Q: What does r²SCAN+rVV10 give for Y<sub>2</sub>CuO<sub>2</sub>Cl<sub>3</sub> (#156)?
A: The net magnetization is 0.00 μ_B/atom.

Task: estimate the DFT (r2SCAN) result for Na<sub>4</sub>Zn<sub>3</sub>Sb<sub>2</sub>O<sub>10</sub> (#8).
Answer: net magnetization 0.00 μ_B/atom

Q: What does r²SCAN+rVV10 give for LiPtAl<sub>2</sub> intermetallic (#225)?
A: The net magnetization is 0.00 μ_B/atom.

Task: estimate the HSE06+D3 result for cesium cadmium bromide (CsCdBr<sub>3</sub>) (#194).
Answer: net magnetization 0.00 μ_B/atom

Q: What does DFT (r2SCAN) give for Eu<sub>2</sub>H<sub>3</sub>I (#164) (remark: the magnetic order is undecided)?
A: The net magnetization is 2.33 μ_B/atom.

Task: estimate the r²SCAN+U+rVV10 result for Ca2FeO3Cl (P4/nmm).
Answer: net magnetization 0.00 μ_B/atom

Q: What does r²SCAN+rVV10 give for Pb<sub>2</sub>TeI<sub>2</sub> (#164)?
A: The net magnetization is 0.00 μ_B/atom.

Q: What does DFT (r2SCAN) give for fluorite-type BaBr<sub>2</sub>?
A: The net magnetization is 0.00 μ_B/atom.

Q: What does r²SCAN+rVV10 give for Hf2Ge3Te (Cmcm)?
A: The net magnetization is 0.00 μ_B/atom.

Task: estimate the optB86b-vdW result for indium tin fluoride (InSnF<sub>3</sub>) (#62).
Answer: net magnetization 0.00 μ_B/atom

Task: estimate the DFT (r2SCAN) result for titanium palladium germanide (TiPdGe) (#62).
Answer: net magnetization 0.00 μ_B/atom

Task: estimate the DFT (r2SCAN) result for Sr4PNI2 (P2/m).
Answer: net magnetization 0.00 μ_B/atom